non-crystalline In-Ga oxide of metal composition In:Ga = 1:5, Ga atom (with a share of the trapped electrons; neighbours O at 1.86, 1.89 and 1.91 Å; nearest metal Ga at 2.38 Å; 1.63 Å from the defect) at an O vacancy holding one H (charge -1; as H on metal; the missing O was bonded to 1 In and 2 Ga; nearest metals Ga at 1.4 Å, Ga at 1.6 Å, In at 2.4 Å, Ga at 2.8 Å and Ga at 3.4 Å) by r²SCAN (remark: a learned potential made the glass; metals trap two of the electrons, and in HSE06 such forms are almost never as stable as charge +1) -> s-electron gain inside the atomic sphere vs. the same atom with no defect 0.11
amorphous Ga-Zn oxide (Ga:Zn = 1:1), Ga atom (with a share of the trapped electrons; neighbours O at 1.85, 1.96 and 2.06 Å; nearest metal Ga at 2.49 Å; 1.22 Å from the defect) at an O vacancy (charge 0; the missing O was bonded to 2 Ga and 2 Zn; nearest metals Ga at 1.2 Å, Ga at 1.6 Å, Zn at 2.4 Å, Zn at 2.4 Å and Zn at 3.4 Å) by r²SCAN (remark: a learned potential made the glass) -> s-electron gain inside the atomic sphere vs. the same atom with no defect 0.13